[r2SCAN on r2SCAN+rVV10 geometries] p(2×2) asymmetric-dimer reconstruction of clean Si(100), Si atom (bonded to 3 H and N; one of 3 alike) of intact adsorbed trisilylamine, adsorption density 0.85 nm⁻² (remark: at best metastable, as a reacted form is lower): Bader charge on Si in the ground state = 2.68 e, q_Bader(Si) with the core hole (hole charge included) = 1.94 e, Bader electrons gained by the adsorbate upon core-hole creation (overestimates the charge transfer) = 0.30
[r2SCAN] low quartz (silica), point defect O_i, charge -2, atom: Si with 5 O at 1.67 to 1.76 Å and 1 Si at 2.58 Å, 1.7 Å from the defect: ground-state Bader charge of Si = 3.22 e, shift in the QTAIM atomic charge of Si from its value in the defect-free crystal = -0.01 e
[r2SCAN] beta-silicon nitride (P63/m), point defect Ge_N, charge -1, on the N site with 3 Si at 1.73 to 1.74 Å, atom: Si with 3 N at 1.75 to 1.77 Å and 1 Ge at 2.21 Å, 1.8 Å from the defect: ground-state Bader charge of Si = 2.29 e, shift in the QTAIM atomic charge of Si from its value in the defect-free crystal = -0.82 e
[r2SCAN] 4H-silicon carbide, O_i–N_C, 4H polytype, -1 charge state, C site with 4 Si neighbors at 1.89 Å: Si Bader charge (mean of 2 atoms, 1.5 Å from defect centre) = 2.81 e, Bader atomic charge at a single Si site (distance to defect centre: 2.5 Å) = 2.81 e, Bader atomic charge at a single Si site (distance to defect centre: 2.6 Å) = 2.81 e, C Bader charge (mean of 4 atoms, 2.7 Å from defect centre) = -2.70 e, Bader atomic charge at a single Si site (distance to defect centre: 2.7 Å) = 2.78 e, Bader atomic charge at a single Si site (distance to defect centre: 2.8 Å) = 2.71 e